- Zn2Ge3O8, (100)-oriented film, ca. 10 Å thick, in the ordered crystal's own setting, outermost Zn sites occupied by Mg: HSE12s calculated smallest direct gap 4.972 eV
- orthorhombic SrPd2As3P (#44): MACE-MPA-0 (machine-learned potential) highest zone-centre vibration of the computed cell 335.1 cm⁻¹
- orthorhombic Ti2Ru3Ir3Al4 (#44), neutral ruthenium vacancy (site 2 of 3), 24-atom simulation cell, with respect to the elemental phases: rev-vdW-DF2 (remark: doubtful: it includes the strain energy of another functional's geometry) formation energy 2.1 eV
- V2Ru3Ge2 (R3m), (11-20) surface, 4.1 Å film: r²SCAN+SOC calculated band gap 0.0 eV
- monoclinic HfZrCoSi2 (#12): LDA density of states within about 0.4 eV of the Fermi level 0.624 states/eV per atom
- SnZnTe2, neutral tellurium vacancy (next to 3 Sn) in a sheet, supercell of 36 atoms: GGA-PBEsol (remark: doubtful) electron affinity 4.9 eV
- tetragonal Sr2Au3Al4Sb (#115), gold-site indium (4-fold site), 1 out of 12: r²SCAN density of states within about 0.4 eV of the Fermi level 0.377 states/eV per atom
- SrMgSn (Pnma), (010) surface, 7.3 Å film: r²SCAN ionization potential 3.6 eV
- tetragonal Si6C5Ge (#115): rSCAN (remark: doubtful: the cell's symmetry or starting geometry may have kept it from a lower structure) density of states within about 0.4 eV of the Fermi level 0.111 states/eV per atom
- rhombohedral SrAu3 (#166): vdW-DF3-opt1 density of states within about 0.2 eV of the Fermi level 0.315 states/eV per atom, mean Fermi velocity 8.053 10⁵ m/s
- VGa3 (I4/mmm), Sn substituting for Ga (site 2 of 2), 1 in 27: HSE06 substitution energy 1.3 eV
- monoclinic CsHg2TlTe2Se2 (#5): GGA-PBEsol (remark: doubtful: two programs disagree under PBEsol) reflectance at 589 nm 34.37 %, refractive index at 589 nm 3.357, extinction coefficient at 589 nm 1.216
- (0001) hexagonal MnAu3 surface (#194), 9.4 Å thick film: r²SCAN (remark: not the ground state) net magnetic moment 1.2 μB per atom
- orthorhombic Sr2Cu3ZnSn4 (#21), tin-site aluminum (site 1 of 3), 1 out of 12: HSE06 density of states within about 0.4 eV of the Fermi level 0.299 states/eV per atom
- cubic Rh7Ni (#225), neutral rhodium vacancy (next to 2 Ni and 10 Rh), supercell of 32 atoms: GGA-PBEsol density of states within about 0.4 eV of the Fermi level 1.466 states/eV per atom, spin polarisation near the Fermi level -0.65 %, largest spin moment on one atom 0.666 μB
- Pd2MnTe4 (I41/amd), Se substituting for Te, 1 in 16: r²SCAN (remark: doubtful: it includes the strain energy of another functional's geometry) substitution energy -0.1 eV
- monoclinic Mg2Zn2SeTe3 (#6): HSE06 calculated widest gap near the Fermi level 1.777 eV, calculated gap between filled and empty levels 1.777 eV
- tetragonal La3GaO (#123): LDA calculated band gap 0.0 eV
- chalcopyrite zinc germanium diarsenide, germanium-site platinum, 1 out of 8: r²SCAN+rVV10 substitution energy 1.0 eV
- monoclinic WMoSSe3 (#10), selenium-site bismuth (site 3 of 3), 1 out of 12: HSE03 calculated widest gap near the Fermi level 0.868 eV, calculated gap between filled and empty levels 0.000 eV
- orthorhombic GaBN2 (#38): vdW-DF3-opt2 (remark: doubtful: the cell and its end members may not have kept one structure) energy of mixing from BN and GaN in the P-6m2 structure 181.9 meV/atom
- cubic SiC2N4 (#224), carbon-site cobalt, 1 out of 16: HSE06 substitution energy 4.4 eV
- rhombohedral niobium gallium carbide (Nb2GaC) (#166), (11-20) surface, 9.4 Å thick film: rev-vdW-DF2 density of states within about 0.2 eV of the Fermi level 0.605 states/eV per atom
- (100) orthorhombic RbCuO2 surface (#63), 9.7 Å thick film: LDA ionization potential 3.8 eV